tetragonal ferrous telluride in P4/nmm, no. 129, neutral vacant Fe site (Vac<sub>Fe</sub>), 32-atom cell, Te-rich by rVV10 → E<sub>f</sub> 0.61 eV
Al2GeSiO7 in Cm, (010) surface, 3.9 Å film by rigid-ion Morse (force field) → surface energy σ 2.70 J/m²
Cu<sub>3</sub>Al<sub>5</sub> in Pm, no. 6, Ag incorporated on the Cu sublattice (Ag<sub>Cu</sub>) (next to 9 Al and 3 Cu), 8.33% Ag by DFT-PBEsol → electronic density of states near the Fermi level (within about 0.4 eV) 0.324 states/eV per atom
rock-salt AgCl in Fm-3m, (001) surface, 10.9 Å film by DFT (LDA) → calculated band gap E<sub>g</sub> 0.83 eV [expt.: bulk AgCl (Fm-3m): band gap 3.2 eV (298 K)]